First-principles data

DFT-PBEsol gives a two-dimensional crystal of La₂CNIBr a cell length a of 3.997 Å, a unit-cell parameter b of 7.479 Å, a ⟨dNN⟩ of 2.279 Å and a thickness between the outermost atoms of 6.934 Å.
DFT-PBEsol gives K₂TaSbO₆ [#123] a density ρ of 6.292 g/cm^3, a ⟨dNN⟩ of 2.151 Å, a cell length a of 3.984 Å, a lattice parameter c of 7.931 Å and an average nearest-neighbor distance at the 6-coordinate Sb site of 1.990 Å.
DFT-HSE06 gives a two-dimensional crystal of GeSb₂S₄ (remark: doubtful: the step to a band edge, which was taken from another method's bands, may not hold here) a calculated band-gap energy of 0.43 eV.
DFT-PBEsol predicts that zinc silicon nitride [#166] (keeping the ZnGeN₂ lattice) has a ⟨dNN⟩ of 2.055 Å and an average nearest-neighbor distance at the 6-coordinate Si site of 1.984 Å.